Calculated properties

| formula | system | theory | remark | result |
|---|---|---|---|---|
| hydroxylated β-Ga2O3(010), with 5.8 terminal OH and 5.8 bridging OH per nm² | C atom (in C11H25HfN3; bonded to 3 H and N; C-N 1.47 Å) of reacted HfCp(NMe2)3 (turned into C11H25HfN3 (with H2 from the slab, on O)), coverage 0.73 per nm² | HSE06 ΔSCF on r²SCAN+rVV10 geometries | its lab check passed, but had no case like this; other products may be lower | C 1s binding energy (referenced to the vacuum level of the adsorbate-free surface, calibrated to one measured line) 291.78 eV |
| Si0.5Ge0.5(100) with Si-bonded OH and Ge-bonded H on each dimer, placed on alternate sides of the row | recoil ejection of H from the surface, H coordinated to 1 Ge of the surface, topmost atom 0.64 Å higher, H kicked straight out along the normal, lateral cell area 1.22 nm², 0 K | RPBE on r²SCAN geometries | not checked against measurements | single-point removal energy of neutral H with no geometry optimization 2.95 eV |
| antimonselite (antimony triselenide) | platinum interstitial (Pt_{i}) | r²SCAN+rVV10 with HSE06 band edges | a lower state may be missing | zero-phonon transition energy for hole capture by the q = +1 defect 0.75 eV |
| cleavage of the Si–N bond of the silicon nitride cluster model Si(NHSiH3)2(NH2)-NH2 by H3PO4 in aqueous solution | 3 additional explicit H₂O, etchant at 1 mol L⁻¹, associative reaction path | ωB97M-V/SMD//B3LYP-D4 | this method missed its lab check; no saddle was found, so a constrained structure stands in for it | activation free energy from the separated reactants to the first transition state (Si–O bond formation) at 25 °C 12.5 kJ mol⁻¹ |
| the reaction SiIOH* → SiOH* + I* on Mo/Si-terminated tetragonal MoSi2(110) | - | harmonic transition-state theory on rev-vdW-DF2 | this method missed its lab check on barriers; the saddle has no imaginary mode on a rigid slab | decadic logarithm of the forward rate coefficient in s⁻¹ at 200 °C 12.4; decadic logarithm of the forward rate coefficient in s⁻¹ at 300 °C 12.4; decadic logarithm of the forward rate coefficient in s⁻¹ at 400 °C 12.4; log₁₀(k_−1/s⁻¹), reverse step, per site with θ = 1 for each reacting adsorbate, T = 300 °C 11.0 |
| silicon substituting for aluminum near the interface of amorphous Al2O3 on amorphous InGa3Zn2O8 | site in the amorphous Al2O3 film, 5.0 Å off interface 2, CN = 5 (O) | r2SCAN | one site in one model; shallow levels aren't counted | q for E_VBM ≤ EF ≤ E_CBM in a-InGa3Zn2O8 1 e |
| pristine (111) facet of Ir | ordered monolayer of the carboxylic acid C13H10O2 (R-COOH → RCOO* + ½ H2, R = biphenyl-4-yl) | optB88-vdW on rev-vdW-DF2 geometries | not checked against measurements; a thicker slab probably binds a little more strongly; a small difference, which magnifies errors | reaction energy per additional molecule as coverage goes from 3.93 to 4.49 nm⁻² (negative if favourable) -2.0 eV; reaction energy per additional molecule as coverage goes from 4.49 to 5.24 nm⁻² (negative if favourable) -1.3 eV |
| In-Zn-O in the amorphous phase (In:Zn at. ratio 2:1) | O atom (bonded to 1 In and 3 Zn; 2.98 Å from the defect) at interstitial H (charge -1; as H on metal; nearest metals Zn at 1.7 Å, In at 2.1 Å, In at 2.2 Å, In at 3.0 Å and In at 3.0 Å) | LAK on r²SCAN geometries | such values missed their lab check; a learned potential made the glass; usually not the lowest form at this charge | ¹⁷O quadrupole coupling constant (C_Q) 2.57 MHz |